DFT results

Formula & Space group & Method & Volume [Å3/atom] \\
\hline
RuIr & P4/mmm, tetragonal & MACE-MPA-0 (machine-learned potential) & 14.2 \\
YVFe11 & Imm2, orthorhombic & PBE & 12.8 \\
Mo2Co2Ni & I4/mmm, tetragonal & CHGNet 0.3.0 (machine-learned potential) & 12.8 \\
Cd2CoGe2O7 & P-42_1m, tetragonal & PBE+U & 14.5 \\